First-principles data

Crystal; Symmetry; Case; Theory; Volume [Å³/atom]
Ba2N2Br; C2/c; -; DFT-r2SCAN; 25.0
BSe; P-3m1; -; rev-vdW-DF2; 16.5
LaTlSeTe; R3m; -; DFT-PBEsol; 33.4
SrCaBiSbO6; R3; -; SevenNet-0 (machine-learned potential); 14.9
Lu2RuNi3; R-3m; -3.6% (10-10) biaxial strain; DFT-PBEsol; 14.2
Ca2SnTe3; C2/m; -; DFT-r2SCAN; 32.7
CoPt4Ni; P4/mmm; -; HISS; 14.2
Mg2Pb4Se5Te; P3m1; -; DFT-HSE06; 35.3